Computed values

## amorphous In-Ga oxide (In:Ga = 1:5), interstitial H (charge -1)
r2SCAN meta-GGA results
remark: not checked against measurements; a learned potential made the glass; without the cell's charged background, about 0.2 eV higher per unit of positive charge; with the core hole its sign may differ; some sites include a lasting rearrangement of the glass; most sites probably have a lower form
initial-state O 1s binding-energy shift (averaged over the O within 4 Å of the defect, relative to the same atoms without it, mean over 8 sites): -0.15 eV
initial-state O 1s binding-energy shift (averaged over the O within 4 Å of the defect, relative to the same atoms without it, lowest of 8 sites): -0.24 eV
initial-state O 1s binding-energy shift (averaged over the O within 4 Å of the defect, relative to the same atoms without it, highest of 8 sites): 0.00 eV

## amorphous In-Ga-Zn-O (In:Ga:Zn = 3:1:2), O atom (bonded to 2 In, 1 Ga and 1 Zn; 3.76 Å from the defect) at interstitial H (charge +1; as a hydroxyl; nearest metals In at 2.4 Å, In at 2.6 Å, In at 2.8 Å, In at 2.9 Å and In at 3.4 Å)
r2SCAN meta-GGA results
remark: not checked against measurements; a learned potential made the glass; without the cell's charged background, about 0.2 eV higher per unit of positive charge; with the core hole its sign may differ
initial-state O 1s binding-energy shift (relative to its element's mean in the defect-free film): 0.36 eV
initial-state O 1s binding-energy shift (relative to the same atom without the defect): -0.03 eV